DFT results

* Hf6InPb (space group P-6m2): PBEsol (remark: doubtful: the cell and its end members may not have kept one structure) energy of mixing from Hf3In and Hf3Pb in the P63/mmc structure -4.310 meV/atom